DFT results

When Tm₂₆S₃₃ [#8] is calculated with r2SCAN meta-GGA, the formation energy from the elements is -2.34 eV per atom.